Simulation summary

## AlGaSi2O6 (space group P31m)
DD-r2SCANH results
calculated band gap: 7.00 eV

## In2Al2P3As (space group P-4m2), uniaxial [110] strain of -1.5%
DD-r2SCANH results
calculated smallest direct gap: 2.101 eV

## AlSiCN (space group P3m1), (0001) biaxial strain, ε = +1.2%
CHGNet 0.3.0+D3(BJ) (machine-learned potential) results
energy relative to the unstrained cell: 3.414 meV/atom
mean in-plane stress, positive in tension: 4.341 GPa

## Ge2N2O (space group Cmc21), uniaxial [010] strain of -2%
HISS results
calculated band gap: 5.40 eV

## Sr6PbO8 (space group Fm-3m)
MACE-MPA-0 (machine-learned potential) results
bulk modulus: 77 GPa

## IrRhCdGa (space group F-43m)
OFR2 results
volume: 14.9 Å³ per atom

## Zn5S2SeTe2 (space group Cm)
r2SCAN+rVV10 results
calculated band gap: 1.55 eV

## HgGeS (space group P3m1), +1.2% biaxial strain in the (0001) plane
hybrid DFT (HSE06) results
calculated band gap: 0.90 eV

## Ba2Ag2Bi2Se5S (space group Pm)
DFT (PBEsol) results
energy of formation: -0.90 eV per atom

## Mg3ZnO4 (space group C2/m), (100) biaxial strain, ε = +0.75%
DFT (PBEsol) results
lowest optical phonon at the zone centre (negative if imaginary): 149.3 cm⁻¹
mean lattice thermal conductivity at 300 K: 12.19 W/(m K)
mean lattice thermal conductivity at 300 K with a single isotope of each element: 12.60 W/(m K)

## Mo2Mn3Si (space group R-3m)
DFT (r2SCAN) results
lowest optical phonon at the zone centre (negative if imaginary): 141.3 cm⁻¹

## VRu2Mg (space group Fm-3m), at 10 GPa
MS2 results
density of states within about 0.2 eV of the Fermi level: 0.796 states/eV per atom
mean Fermi velocity: 3.748 10⁵ m/s

## LaCoRh (space group Imma)
PET-OMat-S (machine-learned potential) results
remark: not the ground state
lowest optical phonon at the zone centre (negative if imaginary): 82.63 cm⁻¹

## HfZrS4 (space group P2/m), uniaxial [010] strain of -2%
HSE06+D3 results
lattice constant a: 6.325 Å
lattice constant b: 3.567 Å
lattice constant c: 12.36 Å
density: 4.806 g/cm³
mean distance to the nearest neighbour: 2.530 Å
shortest distance from Zr to its first shell of neighbours: 2.541 Å

## InGa3Ge4O14 (space group R-3m)
DFT (r2SCAN) results
energy of formation: -1.74 eV per atom

## Ti2AlN (space group P63/mmc)
DFT (PBEsol) results
resistivity from phonons at 300 K (in the basal plane): 16.40 μΩ cm
resistivity from phonons at 300 K (along c): 22.28 μΩ cm
electron-phonon coupling constant λ: 0.262
electrons' mean free path at 300 K: 8.586 nm
observed: resistivity 25 μΩ cm (ceramic), resistivity 34.3 μΩ cm (300 K, residual resistivity ratio 2.8)

## ZrTaSnS6 (space group P3m1), at a pressure of 2 GPa
HISS results
density of states within about 0.2 eV of the Fermi level: 0.220 states/eV per atom

## ZrPd3Si2 (space group P6/mmm)
PET-OMat-S (machine-learned potential) results
energy of formation: -0.55 eV per atom

## Fe2Sb2O7 (space group C2/m)
DFT (PBEsol) results
remark: not the ground state; without LO-TO splitting
top optical phonon: 803 cm⁻¹

## TiAu5 (space group Cmmm), at 5 GPa
DFT (r2SCAN) results
lattice constant a: 4.161 Å
lattice constant b: 12.30 Å
lattice constant c: 3.935 Å
density: 17.03 g/cm³
mean distance to the nearest neighbour: 2.804 Å
shortest distance from Ti to its first shell of neighbours: 2.800 Å

## Ca2MgTeO6 (space group C2/m)
DFT (PBEsol) results
energy of formation: -2.43 eV per atom

## Ba4PbO5 (space group I4), +3% biaxial strain in the (001) plane
evGW0@r2SCAN results
calculated band gap: 3.65 eV

## argutite (germanium dioxide)
MACE-MPA-0 (machine-learned potential) results
lowest optical phonon at the zone centre (negative if imaginary): 159.7 cm⁻¹

## Sc4SnO8 (space group C2/m)
rigid-ion Morse (force field) results
remark: doubtful: it relaxed to a cell whose proportions differ from the given one's by over 8%
volume: 13.7 Å³ per atom

## In4P3Sb (space group P3m1)
SCAN results
calculated band gap: 0.00 eV

## Na4AuIBrCl (space group P2/m), uniaxial [001] strain of -0.8%
DFT (PBEsol) results
static permittivity: 7.7

## Pt3Cu (space group P4/mmm)
AM05 results
density of states within about 0.4 eV of the Fermi level: 1.245 states/eV per atom

## CaPdAgGa (space group R3m)
DFT (PBEsol) results
volume: 20.3 Å³ per atom

## LiTiCu4 (space group F-43m)
PET-OMAD-S (machine-learned potential) results
lowest optical phonon at the zone centre (negative if imaginary): 82.30 cm⁻¹

## Na3Li3TePo2 (space group Imm2)
r2SCAN+D3(BJ)-ATM results
mean electronic relative permittivity: 4.606
long-wavelength refractive index (mean over directions): 2.146

## fcc silver, (111) biaxial strain, ε = +3%
DFT (r2SCAN) results
lattice constant a: 4.153 Å
density: 10.03 g/cm³
mean distance to the nearest neighbour: 2.882 Å
shortest distance from Ag to its first shell of neighbours: 2.882 Å
longest distance from Ag to its first shell of neighbours: 2.989 Å
strain normal to the (111) plane: -2.583 %
observed: Ag (fcc, Fm-3m): a = 4.09 Å (in calcined multiphase oxide composite powder, XRD Rietveld refinement); unstrained Ag (Fm-3m): density 10.49 g/cm³ (at STP)

## D022 vanadium trialuminide, +2.25% [100]/[001] shear strain
hybrid DFT (HSE06) results
remark: without LO-TO splitting
top optical phonon: 400 cm⁻¹